First-principles data

aluminum(III) oxide (Al₂O₃) [#160] (+0.75% biaxial strain in the (0001) plane) was studied in r²SCAN, where its energy relative to the unstrained cell equals 1.847 meV/atom and its mean in-plane stress, positive in tension equals 4.300 GPa.